First-principles data

PBEsol run on FeV3 [Fm-3m] finished: lowest Γ-point phonon frequency excluding acoustic modes (imaginary reported as negative) = 270.2 1/cm
PBEsol run on MgHg2STe2 [Imm2], +2% uniaxial strain along [100], other dimensions held finished: lowest Γ-point phonon frequency excluding acoustic modes (imaginary reported as negative) = 17.25 1/cm
PBE run on ordered Cd0.5Mg0.5Te [P3m1] finished: lowest Γ-point phonon frequency excluding acoustic modes (imaginary reported as negative) = 34.07 1/cm
PET-OMat-S (machine-learned potential) run on ZrN [P63/mmc], -1.5% biaxial strain in the (0001) plane finished: lowest Γ-point phonon frequency excluding acoustic modes (imaginary reported as negative) = 170.8 1/cm